{"formula": "RuAl", "sg": "Pm-3m", "case": "under a constant hydrostatic pressure of 8 GPa, in tension along [100], other stresses relaxed, stress and strain counted from the hydrostatic state", "xc": "DFT-r2SCAN", "volume change (at 15% tensile strain) [%]": 5.8, "volume change (at 16.3% tensile strain) [%]": 6.1, "volume change (at 17.5% tensile strain) [%]": 6.3, "volume change (at 18.1% tensile strain) [%]": 6.4, "volume change (at 18.8% tensile strain) [%]": 6.3, "volume change (at 20% tensile strain) [%]": 6.3}
{"formula": "a-SiO2 (4.1 OH/nm²)", "case": "reaction O-H* + Ru(EtCp)(dmpd) → O-Ru(EtCp)* + Hdmpd (Ru(EtCp)(dmpd) = (2,4-dimethylpentadienyl)(ethylcyclopentadienyl)ruthenium), cell footprint 1.45 nm², gas pressure set to 10 Pa", "xc": "transition-state theory on rev-vdW-DF2//r²SCAN+rVV10", "remark": "this method missed its lab check on sticking probabilities; an approximate top, which may be no true saddle; one patch of a glass that a learned potential made; the slab has a lower form", "Arrhenius activation energy of the reaction from the adsorbed state (250 °C) [eV]": 0.50, "log10 of the rate constant of the reaction from the adsorbed state in s⁻¹ (250 °C)": 7.9, "log10 of the reverse rate constant in s⁻¹ (250 °C)": 10.6, "log10 of the forward rate per site in s⁻¹, ignoring the reverse reaction (250 °C)": 3.3}
{"formula": "gas-phase silylation Mo(CH2CHCH2)Cp(CO)2 + Si2H6 → Mo(SiH3)Cp(CO)2 + SiH3CH2CHCH2", "xc": "ωB97X-D3(BJ)", "Mo-Si distance (new bond in the first product) [Å]": 2.31, "Mo-Si Mayer bond order (new bond in the first product)": 1.09, "Hirshfeld charge on the Mo in the first product [e]": 0.25, "Si-C distance (new bond in the second product) [Å]": 1.88, "Si-C Mayer bond order (new bond in the second product)": 1.03, "Hirshfeld charge on the Si in the second product [e]": 0.31}
{"formula": "[Zn(C5H7O2)(OH)(H2O)3] in aqueous solution", "case": "octahedral, singlet, ligand bound by 2 carbonyl O; ligand, in any protonation state: acetylacetonate", "xc": "ωB97M-V/SMD//B3LYP-D4 with 12 explicit outer waters", "total intrinsic atomic orbital charge on the outer waters [e]": -0.15}